With HSE06, we obtain for the (V_O + H) complex near the SiO2/4H-SiC interface, polar faces (5.0 Å into a-SiO2 from interface 1, SiO2/4H-SiC(0001) (Si face)) (remark: one site in one model; the passivant doesn't stay bonded at the defect; its depth differs with its charge; this method missed its lab check) an A_iso(29Si) of the atom with the highest spin population, q = +2 of -1145.6 MHz.

With DD-RSH-CAM, we obtain for a substitutional N impurity at the O site in hafnon (HfSiO4) a d_min(N–Si), q = -1 of 1.65 angstrom and a N dopant offset from the lattice site at q = -1 of 0.05 angstrom.

With ωB97M-V/SMD//B3LYP-D4, we obtain for the aqueous scission of the germanium–silicon bond in GeH(OH)2-SiH3 (a molecular model for SiGe) by HF in the presence of H3O⁺ (associative mechanism, 3 additional explicit waters, preformed etchant complex at 1 mol/L) (remark: this method missed its lab check) a ΔE_el(separated reactants → reactant complex) of -56.4 kJ mol⁻¹, a ΔE_el(separated reactants → TS1, Ge–F formation + 2 H transfers) of -29.7 kJ mol⁻¹, an electronic energy of INT (adduct) relative to infinitely separated reactants of -68.6 kJ mol⁻¹, an electronic energy of the second transition state (Ge–Si bond breaking with 4 hydrogen transfers) with respect to the isolated reactants of 113.3 kJ mol⁻¹ and a product complex (PC) electronic energy relative to infinitely separated reactants of -77.6 kJ mol⁻¹.

With r2SCAN, we obtain for rock salt GaN with Be on 4.17% of the cation sites and Sn on 4.17% of the cation sites (stress-free, one quasi-random Ga44Be2Sn2N48 cell) (remark: the same calculation in r2SCAN+rVV10 missed its lab check) a ΔE relative to wurtzite of 908.5 meV per formula unit.

Calculations on a complex of interstitial Li and a substitutional Sr impurity at the Hf site in monoclinic HfO2 (total magnetization (μB): 0 for q = +1, 1 for q = 0) with r2SCAN (remark: one charge is never the lowest (negative U); one vibration describes it poorly; from an extrapolated curve; such values missed their lab check) yield a Huang–Rhys factor in charge state +1, starting from the geometry of charge state 0 of 59.

With HSE06 on r2SCAN geometries, we obtain for an O atom (bonded to 2 In and 2 Zn at 1.95 to 2.15 Å) in amorphous indium-zinc oxide (2:1 In:Zn) (sample 7, generated by quenching, no defect introduced) (remark: such values missed their lab check; a learned potential made the glass) a C_Q(¹⁷O) of 1.87 MHz.

With PBEsol ΔSCF on r2SCAN+rVV10 geometries, we obtain for a surface Ga atom (bonded to 3 O, and to O of the adsorbate; 0.1 Å below the adsorbate-free surface's top heavy atom) beside intact adsorbed acetylacetone (enol) on clean β-Ga2O3(010) slab (adsorbed at a surface density of 0.73 × 10¹⁴ per cm²) (remark: its lab check passed, but had no case like this; the surface is metastable, as it has a lower form; at best metastable, as a reacted form is lower; a bond of the surface opens) a gallium 2p3/2 core-electron binding energy shift (ΔCEBE) from the same level in the substrate of -0.19 eV.

With LAK on r2SCAN geometries, we obtain for an H atom (neighbours In at 1.73 Å (which has 4 O); nearest O at 2.27 and 2.79 Å) at an O vacancy with one H 4.3 Å away (charge +1; as H on metal; the missing O was bonded to 3 Ga and 1 Zn; the metals nearest to the vacant site are Ga at 2.1 Å, Zn at 2.2 Å, Ga at 2.4 Å, Ga at 2.5 Å and Ga at 3.1 Å) in low-density amorphous InGaZnO4 (5.53 g/cm³) (remark: such values missed their lab check, which had only other elements; a learned potential made the glass; the structure isn't a minimum in HSE06) a C_Q (e²qQ/h) of ²H of 0.056 MHz and a η_Q of 0.05.

Calculations on N on Si's site near the interface of SiO2 on Si(001) (model 3) (0.8 Å into the amorphous SiO2 from interface 1) with HISS (remark: one site in one model; shallow levels aren't counted; includes a wider rearrangement of the stack; its rebonding leaves an atom further out short of a bond) yield a thermodynamically stable charge state with the Fermi level at the Si valence band maximum of 1 e and a stable charge q with the Fermi energy at the bottom of the Si conduction band of -1 e.

Calculations on a complex of a Ga vacancy and a substitutional Zn impurity at the Ga site in gallium nitride (GaN) (charge -1, spin 3/2, about C1 symmetry, nucleus: N with 3 Ga at 1.93 Å, 3.54 Å from the atom with the most spin) with r2SCAN on HSE06 geometries yield a ¹⁴N quadrupole coupling constant e²qQ/h of 3.33 MHz and a ∫(ρ↑ − ρ↓) dV over the atom's Voronoi cell of 0.742 electrons.

With transition-state theory on r2SCAN+rVV10, we obtain for the etch step Br2(g) → Br (held as an anion, near the surface but with no covalent bond to it) + Br (on a further Si and a further Si), with the surface's Si-Si parted (the first reaction of Br2 near the Si-Si back bond of (*Si)2(*SiH)SiBr) on Si(100)-2×1 with the dangling bond of every dimer atom saturated by one H (computational cell spanning 1.18 nm² in the surface plane) (remark: this method missed its lab check on barriers; another bond may react more easily) a log10 of the reaction rate per free site in s⁻¹ from the gas phase at 1 Torr and 25 °C of 0.6, a log10 of the reaction rate per free site in s⁻¹ from the gas phase at 1 Torr and 250 °C of 1.0, a log10 of the reaction rate per free site in s⁻¹ from the gas phase at 1 Torr and 600 °C of 1.4, a log10 of the rate constant in s⁻¹ for passage from the adsorbed state through the TS at 25 °C of 5.5, a log10 of the rate constant in s⁻¹ for passage from the adsorbed state through the TS at 250 °C of 8.2 and a log10 of the rate constant in s⁻¹ for passage from the adsorbed state through the TS at 600 °C of 9.6.

Calculations on the bcc Mo Σ11 (332)[1-10] symmetric tilt grain boundary containing Hf (Mo substitutional site, 3.8 Å off the boundary plane, 1 solute/0.93 nm²) with r2SCAN (remark: this method missed its lab check) yield a segregation energy ΔE_seg from a bulk Mo substitutional site (negative if bound) of 0.04 eV.

Calculations on H2O2 + SiF2(OH)2 → H2O + SiF2(OH)(OOH) (in water) (1 mol dm⁻³ in pure water, undissociated forms, no explicit solvent) with PBE0-D3(BJ)/SMD//B3LYP-D4 (remark: checked against only a few measurements) yield a ΔG_rxn at 25 °C of 36.5 kJ mol⁻¹.

Calculations on an ordered monolayer of the sulfonic acid C6H6O3S (R-SO3H → RSO3* + H*, R = phenyl, H* on a surface anion) on clean RuO2(110) surface (packing density 5.1 molecules/nm², 2 per supercell) with r2SCAN+rVV10 on rev-vdW-DF2 geometries (remark: not checked against measurements; r2SCAN+rVV10's magnetism here may be an artefact; not every molecule is bonded to the surface; without spin, though the layer may be magnetic) yield a monolayer formation energy per molecule from the uncoated substrate and the vapor (negative values favorable) of -1.97 eV.

With ωB97M-V/SMD//B3LYP-D4, we obtain for Ge-O bond breaking by OH⁻(aq) in GeO2 modeled as a Ge(OGeH3)(OH)2-OGeH3 cluster (3 additional explicit water molecules, 1 M etchant, associative mechanism) (remark: this method missed its lab check) a ΔE_el(separated reactants → reactant complex) of -85.4 kJ mol⁻¹, a relative electronic energy of TS1 (Ge–O formation and H transfer, separated reactants set to zero) of -48.7 kJ mol⁻¹, an electronic energy of INT (adduct) relative to infinitely separated reactants of -97.3 kJ mol⁻¹, a ΔE(TS2, Ge–O cleavage) relative to separated reactants of -52.1 kJ mol⁻¹ and a product complex (PC) electronic energy relative to infinitely separated reactants of -77.4 kJ mol⁻¹.

Calculations on a surface Si atom (bonded to 4 O, and to N of the adsorbate; 1.0 Å below the adsorbate-free surface's top heavy atom) beside intact adsorbed ZrCp(NMe2)3 on SiO2 (amorphous, dried, strained and exposed Si, free OH: 1.4/nm²) (adsorbed at a surface density of 0.69 × 10¹⁴ per cm²) with HSE06 ΔSCF on r2SCAN+rVV10 geometries (remark: its lab check passed, but had no case like this; one small patch, and a learned potential made the glass; the surface is metastable, as it has a lower form; partly dissociated, with a bond stretched by over 18%; at best metastable, as a reacted form is lower) yield a Si 2p3/2 core-level binding energy (CLBE, from the surface's pre-adsorption vacuum level, aligned to one measured peak) of 108.55 eV and a silicon 2p3/2 core-electron binding energy shift (ΔCEBE) from the same level in the substrate of -0.30 eV.

With DD-r2SCAN, we obtain for a complex of a substitutional S impurity at the O site and a substitutional N impurity at the O site in zinc oxide (ZnO) (lowest-energy configuration for each charge state) (remark: not checked against measurements) a lowest principal elastic dipole moment at charge 0 (positive sign: defect expands the lattice) of 10.1 eV, an intermediate eigenvalue of the elastic dipole tensor in charge state 0 (positive for lattice expansion) of 14.1 eV and an elastic dipole tensor, max. principal value (q = 0, > 0 for expansion) of 14.5 eV.

With PBEsol on HSE06 geometries, we obtain for Si on Al's site next to a vacancy of N in wurtzite AlN in P63mc (charge -1, spin 1/2, about Cs symmetry, nucleus: Al with 3 N at 2.00 to 2.01 Å, with the most spin) (remark: the isotropic part lacks core polarization) an a_iso(²⁷Al) of 30.3 MHz and an axial part b of the aluminum-27 hyperfine interaction (A∥ = A_iso + 2b) of 11.5 MHz.

With optB88-vdW on rev-vdW-DF2 geometries, we obtain for an ordered monolayer of the amine C12H27N (R-NH2 → RNH2*, R = dodecyl) on bare TiC(100) (5.36 molecules per nm², 1 per cell) (remark: this kind of calculation missed its lab check; such changes were mostly too negative; noisy by about 0.05 eV) a ΔWF upon coating of -2.59 eV.

With optB88-vdW//rev-vdW-DF2, we obtain for the reaction CoCp(CO)2* → Co(CO)2* + (Cp)* on Si-terminated CoSi2(111) precovered with 3.4 (Cp) per nm² (1.49 nm² of surface per periodic cell) (remark: the same calculation in rev-vdW-DF2 missed its lab check on clean surfaces' barriers; the barrier may be far too high, as the path may not begin at the reactant's lowest pose; the layer rearranges into a higher form than its reference, and a lower one may exist; the search may have missed a lower arrangement of the layer; DFT didn't follow the whole path; it binds differently on the clean surface; the clean surface's value is doubtful) a ΔΔE_TS (covered − clean, each vs. gas phase) of 1.55 eV.

With r2SCAN, we obtain for oxygen vacancy (V_O) close to the interface between amorphous La2O3 and amorphous HfO2 (interface 1, depth 4.9 Å into a-La2O3, 4 lanthanum neighbors) (remark: one site in one model; the defect moves or rebonds away from this site; not converged with the cell's size; a lower structure may be missing; the same calculation in HSE06 missed its lab check) a defect level (+2/+1) above E_V of a-La2O3 of 2.47 eV.

With r2SCAN+rVV10//rev-vdW-DF2, we obtain for the reaction Ru(cod)(CO)3* → Ru(cyclo[CCH2CH2CHCHCH2CH2CH])(CO)3* + H* on Ru(0001) precovered with 7.5 CO per nm² (1.59 nm² cell, cod: 1,5-cyclooctadiene) (remark: the same calculation in rev-vdW-DF2 missed its lab check on clean surfaces' barriers) an E_TS relative to the gas-phase reactant of -3.63 eV and a ΔΔE_TS (covered − clean, each vs. gas phase) of 0.80 eV.

Calculations on Ni(CH2CHCH2)2* → Ni(CH2CHCH2)* + CH2CHCH2* over NiSi(111) terminated by Ni and Si, CH2CHCH2 precoverage 1.7 nm⁻² (1.16 nm² of surface per periodic cell) with optB88-vdW//rev-vdW-DF2 (remark: the same calculation in rev-vdW-DF2 missed its lab check on clean surfaces' barriers; the layer rearranges into a higher form than its reference, and a lower one may exist; it binds differently on the clean surface) yield a ΔΔE_TS (covered − clean, each vs. gas phase) of 0.55 eV.

With rev-vdW-DF2, we obtain for gaseous Zn2(C9H18NO)2(Et)2 in the saturated vapor over solid Zn2(C9H18NO)2(Et)2 (C9H18NO has SMILES CC1(C)CCCC(C)(C)N1[O-]) (molecular crystal, space group P-1, 1 formula unit per primitive cell, disorder removed by choosing one ordered configuration) (remark: this method missed its lab check on differences between like compounds; melting and decomposition are ignored; this method overstates metal-organics' vapor pressures, on average over tenfold; this functional's sublimation energies depend on the pseudopotentials) a gas-phase mole fraction at the 1 Torr saturation temperature of 0.38.

With PBE0-D3(BJ)/SMD//B3LYP-D4 with no outer waters, we obtain for the aqueous conversion of [Sb(C6H4O7)(H2O)2]⁻ (roughly square pyramidal, singlet, ligand bound by 1 alcohol O and 2 carboxyl O) to [Sb(C6H5O7)(OH)(H2O)]⁻ (square pyramidal, singlet, ligand bound by 1 alcohol O and 2 carboxyl O, protonated at carboxyl O) (balanced by liquid water; ligand, in any protonation state: citrate) (remark: not checked against measurements) a ΔG⦵ at 25 °C of -5.5 kJ mol⁻¹.

With optB88-vdW on rev-vdW-DF2 geometries, we obtain for an ordered monolayer of the alkyne C20H38 (R-C≡CH → RCC* + ½ H2, R = octadecyl) on bare (111)-oriented rhodium surface (packing density 4.6 molecules/nm², 2 per supercell) (remark: not checked against measurements) a monolayer formation energy per molecule from the uncoated substrate and the vapor (negative values favorable) of -3.98 eV.

Calculations on a complex of a substitutional F impurity at the O site and a substitutional Ca impurity at the Al site in alpha-Al2O3 in R-3c, no. 167 (charge 0, atom: O with 3 Al at 1.78 to 1.92 Å and 1 Ca at 2.06 Å, 2.1 Å from the defect) with PBEsol ΔSCF on r2SCAN geometries (remark: such values missed their lab check) yield an O 1s core-level shift (CLS) referenced to the ideal bulk crystal of -0.67 eV.

Calculations on bond scission SiHCl3* → SiCl3* + H* on the δ-Ni2Si(100) slab (b < a < c) terminated in Ni and precovered with 22.9 Ni per nm² (1.05 nm² of surface per periodic cell) with rev-vdW-DF2 (remark: this method missed its lab check on clean surfaces' barriers; the saddle is mainly another motion than the bond's breaking) yield an E_TS relative to the gas-phase reactant of -0.97 eV.

Calculations on the gas-phase dissociative ionization e⁻ + W(CO)5(PMe3) → W(CO)4(PMe3)⁺ + CO + 2 e⁻ with r2SCAN-D4//ωB97X-D3(BJ) (remark: not checked against measurements) yield a reaction threshold energy from thermochemistry at 0 K of 9.56 eV.

With RPBE ΔSCF on r2SCAN+rVV10 geometries, we obtain for a C atom (in C8H21N2Si; bonded to H, N and C, and to 2 W of the surface) of reacted SiH2(NEt2)2 (split into C8H21N2Si (on W) and H (on W)) on bare (110)-oriented tungsten surface (adsorbed at a surface density of 0.67 × 10¹⁴ per cm²) (remark: its lab check passed, but had no case like this; other products may be lower) a C 1s binding energy (referenced to the Fermi level, calibrated to one measured line) of 285.50 eV.

Calculations on ZnSe (F-43m) at 6.25% Sb occupancy of the Se site (1.4×10²¹ Sb atoms per cm³) (periodically repeated neutral dopants, lattice constants fixed at the undoped r2SCAN values, no SOC) with LAK on r2SCAN geometries (remark: not checked against measurements) yield a computed undoped band-gap energy E_g0 of 2.324 eV.

Calculations on the H3PO4-assisted Si-Ge hydrolysis step in aqueous etching of SiGe (modeled by the SiH2(OH)-GeH3 cluster) (microsolvated by 3 additional H2O, c(etchant) = 1 mol/L, direct path without an adduct) with LC-ωPBE-D3(BJ)/SMD//B3LYP-D4 (remark: this method missed its lab check; ωB97M-V's barriers for Ge and SiGe are far above those from measured etch rates) yield an overall free-energy barrier ΔG‡ (25 °C, largest climb from the reactants or any earlier minimum) of 114.4 kJ mol⁻¹ and a log₁₀(k_TST/s⁻¹) per bond (25 °C, [etchant] = 1 M) of -7.2.